LaAg4Sn in #216, neutral point defect V(La), vs. pure elements, 24 atoms/cell
functional: HSE06 hybrid DFT
remark: doubtful: it includes the strain energy of another functional's geometry
defect formation energy: 1.44 eV

Sc5SbBi4 in #71, neutral point defect Bi(i), vs. pure elements, 30 atoms/cell
functional: HSE06 hybrid DFT
remark: doubtful: it includes the strain energy of another functional's geometry
defect formation energy: 3.81 eV

Ni4AuAgIn6 in #10, neutral point defect Ag(Ni) (site 3 of 4), vs. pure elements, 36 atoms/cell
functional: r2SCAN+rVV10
defect formation energy: 0.65 eV

Rh3Pt in #139, neutral point defect V(Rh) (site 1 of 2), 32-site supercell, μ_Pt at the Pt-rich limit
functional: r2SCAN meta-GGA
defect formation energy: 1.65 eV

Sr2Pd3InSn4 in #115, neutral point defect In(i), vs. pure elements, 30 atoms/cell
functional: DFT (PBEsol)
defect formation energy: 0.81 eV

Ba4BiI5 in #71, neutral point defect V(I) (4-fold site), vs. pure elements, 30 atoms/cell
functional: HSE06 hybrid DFT
remark: doubtful: it includes the strain energy of another functional's geometry
defect formation energy: 3.76 eV

La3IrIn3Sn2 in #157, neutral point defect V(La), vs. pure elements, 27 atoms/cell
functional: HSE06 hybrid DFT
remark: doubtful: it includes the strain energy of another functional's geometry
defect formation energy: 3.49 eV

Y3InO in #194, neutral point defect V(In), vs. pure elements, 30 atoms/cell
functional: DFT (PBEsol)
defect formation energy: 4.07 eV

CdZnTe2 in #156, neutral point defect Zn(i), vs. pure elements, 36 atoms/cell
functional: SevenNet-l3i5 (machine-learned potential)
defect formation energy: 1.09 eV

Zr6AlTe2 in #157, neutral point defect Al(i), vs. pure elements, 27 atoms/cell
functional: PET-OMAD-S (machine-learned potential)
remark: doubtful
defect formation energy: 2.89 eV

Pb4AsI5 in #2, neutral point defect V(Pb) (next to 1 As and 5 I), vs. pure elements, 30 atoms/cell
functional: MACE-MPA-0 (machine-learned potential)
defect formation energy: 1.34 eV

Ga8P3As5 in R3m, neutral P vacancy (site 2 of 3), 48-atom cell, from the pure elements
functional: DFT-LDA
remark: doubtful: it includes the strain energy of another functional's geometry
defect formation energy: 3.50 eV

SrCaMnO4 in #107, neutral point defect V(Sr), vs. pure elements, 28 atoms/cell
functional: TM
remark: doubtful: it includes the strain energy of another functional's geometry
defect formation energy: 8.60 eV

FrAgS in #63, neutral point defect V(Fr), vs. pure elements, 24 atoms/cell
functional: DFT (PBEsol)
defect formation energy: 2.76 eV

NbCuAl2 in P4/mmm, neutral N interstitial, 32-atom cell, from the pure elements
functional: r2SCAN meta-GGA
defect formation energy: 0.20 eV

La8Ge5Te in #82, neutral point defect V(Ge) (site 2 of 2), vs. pure elements, 28 atoms/cell
functional: PET-OMat-S (machine-learned potential)
defect formation energy: 2.50 eV

CrPd14Te in #123, neutral point defect V(Pd) (site 5 of 5), vs. pure elements, 32 atoms/cell
functional: SOGGA
remark: doubtful: it includes the strain energy of another functional's geometry
defect formation energy: 1.49 eV

Sr3Ta4O12 in Im-3, neutral N interstitial, 38-atom cell, from the pure elements
functional: r2SCAN meta-GGA
remark: doubtful
defect formation energy: 1.54 eV

MgRhGa in #157, neutral point defect V(Rh) (next to 6 Ga and 3 Mg), vs. pure elements, 27 atoms/cell
functional: BLYP
remark: doubtful: it includes the strain energy of another functional's geometry
defect formation energy: 1.15 eV

In3Ga3N4As2 in #8, neutral point defect V(In) (next to 1 N), vs. pure elements, 36 atoms/cell
functional: DFT (PBEsol)
defect formation energy: -0.05 eV

PdAu in #12, neutral point defect V(Pd), 36-site supercell, μ_Pd at the Pd-rich limit
functional: r2SCAN+D3(BJ)-ATM
remark: doubtful: it includes the strain energy of another functional's geometry
defect formation energy: 1.15 eV

RbMnSe2 in #119, neutral point defect V(Rb), vs. pure elements, 36 atoms/cell
functional: PET-OMat-S (machine-learned potential)
defect formation energy: 2.13 eV

RbPbAs in #186, neutral point defect V(Rb), vs. pure elements, 24 atoms/cell
functional: DFT-LDA
remark: doubtful: it includes the strain energy of another functional's geometry
defect formation energy: 2.03 eV

NiAgCu2 in #139, neutral point defect V(Cu), vs. pure elements, 32 atoms/cell
functional: r2SCAN meta-GGA
defect formation energy: 1.06 eV

Zr2Pd9Ge in #123, neutral point defect Ge(Pd) (site 2 of 4), vs. pure elements, 24 atoms/cell
functional: r2SCAN meta-GGA
defect formation energy: 1.83 eV

SrRh2O6 in #162, neutral point defect O(i), vs. pure elements, 27 atoms/cell
functional: WC
remark: doubtful: it includes the strain energy of another functional's geometry
defect formation energy: 0.36 eV

Pd3AuSn2Sb6 in #148, neutral point defect Pd(i), vs. pure elements, 24 atoms/cell
functional: LAK
remark: doubtful: it includes the strain energy of another functional's geometry
defect formation energy: 0.91 eV

TaWRu6 in #123, neutral point defect B(i), vs. pure elements, 32 atoms/cell
functional: HSE06 hybrid DFT
remark: doubtful: it includes the strain energy of another functional's geometry
defect formation energy: -2.05 eV

InAl5Sb6 in #156, neutral point defect V(Al) (site 1 of 5), vs. pure elements, 48 atoms/cell
functional: r2SCAN+rVV10
remark: doubtful
defect formation energy: 2.69 eV

Ca3CuRhO6 in #15, neutral point defect O(i), vs. pure elements, 44 atoms/cell
functional: MACE-MPA-0 (machine-learned potential)
defect formation energy: 0.57 eV

Hf2TiInC in #123, neutral point defect V(C), vs. pure elements, 30 atoms/cell
functional: r2SCAN meta-GGA
defect formation energy: 2.40 eV

HfZr3Ti4N4 in #6, neutral point defect V(N) (next to 5 Ti and 1 Zr), vs. pure elements, 24 atoms/cell
functional: r2SCAN+rVV10
defect formation energy: 4.52 eV